The reaction O-[C2H6ClSi]* + MoCl5 → O-MoCl4* + [C2H6ClSi]Cl at a full inhibitor layer of dichlorodimethylsilane (bound by SiMe2Cl2 + H* → SiC2H6Cl* + HCl; 3.6 per nm²), less one molecule per cell, on amorphous Al2O3 with 7.2 OH per nm² (1.11 nm² cell) was studied in r2SCAN+rVV10 (remark: an unconfirmed saddle; one patch of a glass that a learned potential made; the slab has a lower form), where its r‡(Si–Cl) for the reacting atoms equals 2.29 Å, its r‡(Mo–O) for the reacting atoms equals 1.94 Å, its r‡(Si–O) for the reacting atoms equals 1.94 Å and its r‡(Mo–Cl) for the reacting atoms equals 2.49 Å.
Within r2SCAN+rVV10, the reaction O-[C4H12NSi]* + TiCl4 → O-TiCl3* + [C4H12NSi]Cl at a full inhibitor layer of bis(dimethylamino)dimethylsilane (bound by SiMe2(NMe2)2 + H* → SiC4H12N* + C2H7N; 2.1 per nm²), less one molecule per cell, on amorphous SiO$_2$ surface with an OH density of 4.1 nm⁻² (1.45 nm² periodic slab model) (remark: one patch of a glass that a learned potential made; the reference layer relaxed to a lower form; the slab has a lower form) is found to have a r‡(Si–Cl) for the reacting atoms of 2.59 Å, a r‡(Ti–O) for the reacting atoms of 2.08 Å, a r‡(Si–O) for the reacting atoms of 2.18 Å and a r‡(Ti–Cl) for the reacting atoms of 2.41 Å.
The reaction O-[C3H9Si]* + HfCl4 → O-HfCl3* + [C3H9Si]Cl at a full inhibitor layer of (dimethylamino)trimethylsilane (bound by SiMe3(NMe2) + H* → SiC3H9* + C2H7N; 3.4 per nm²) on amorphous TiO$_2$ surface with an OH density of 4.1 nm⁻² (1.46 nm² periodic slab model) was studied in r2SCAN+rVV10 (remark: one patch of a glass that a learned potential made), where its r‡(Si–Cl) for the reacting atoms equals 2.49 Å, its r‡(Hf–O) for the reacting atoms equals 2.06 Å, its r‡(Si–O) for the reacting atoms equals 2.11 Å and its r‡(Hf–Cl) for the reacting atoms equals 2.47 Å.